Within derived from r2SCAN and from diffusion Monte Carlo on cohesion (with LDA's fixed nodes), gamma-trisilicon tetranitride in Fd-3m is found to have a volumetric cohesive energy E_coh/V calculated with diffusion QMC of 0.715 eV/Å³.
Within derived from r2SCAN and from diffusion Monte Carlo on cohesion (with LDA's fixed nodes), boric oxide in Cmc2_1 is found to have a volumetric cohesive energy E_coh/V calculated with diffusion QMC of 0.897 eV/Å³.
B46C13 in P1 was studied in derived from r2SCAN and from diffusion Monte Carlo on cohesion (with LDA's fixed nodes), where its volumetric cohesive energy E_coh/V calculated with diffusion QMC equals 0.909 eV/Å³.